Computed values

Crystal  Space group  Method  Bulk modulus K [GPa]
Sn2CGe  I-42d  PET-OMAD-S (machine-learned potential)  80
In$_2$B$_3$As$_4$Sb  Cm  MACE-MPA-0 (machine-learned potential)  66
Sc$_6$AsPS$_4$  C2/m  DFT-PBEsol  104
MoWO$_4$  P$\bar{4}$2$_1$m  DFT-PBEsol  282
Hf$_4$PdCu  P4/mmm  DFT-PBEsol  139
Ru$_4$Zr$_3$Ge  Im$\bar{3}$m  PET-OMat-S (machine-learned potential)  188
MgLa2SiO6  C2/m  DFT-PBEsol  176
ScAg2Al3  P6/mmm  DFT-PBEsol  101
Ta$_2$Mo$_3$VC$_3$  P3m1  PET-OMAD-S (machine-learned potential)  245
HfMnRu2  P4/mmm  DFT-PBEsol  216
TaNbC$_2$  R3m  DFT-PBEsol  321
Ag$_2$Sn$_3$  P$\bar{3}$m1  DFT-HSE06  59
KCuS  P-6m2  SG4  47
Mg5HgSe4Te2  P3m1  DFT-PBEsol  43
La$_6$P$_4$SeS  C2/m  SevenNet-0 (machine-learned potential)  71
CoPtSi4  P4/mmm  DFT-r2SCAN  180